Computed values

At the PBEsol level, a (11-20) film of AuAg (about 7 Å thick, with Cu for the outermost Ag) shows a mean nearest-neighbor separation of 2.625 Å, a vertical distance between the top and bottom atoms of 5.449 Å and a first-neighbor distance from a substitutional site to the film's host atoms of 2.552 Å.
At the PBE0@PBE level, the (010) surface of HfSnO4 (space group P21/m) (6.9 Å film) shows an EA of 3.29 eV.
According to PBE, La2HfZrO7 (space group Imma) has a density of 6.869 g/cm3, a mean nearest-neighbor separation of 2.172 Å, a cell parameter a of 7.666 Å, a unit cell dimension b of 7.671 Å, a lattice parameter c of 10.85 Å and a mean interatomic distance between zirconium and its 6 nearest neighbouring atoms of 2.115 Å.
According to PBE, C incorporated on the N sublattice (C_N) (site 4 of 4) in Hf3Zr3N4O6 (space group Cm) (1-in-8 replacement) has an energy of substitution of 4.23 eV.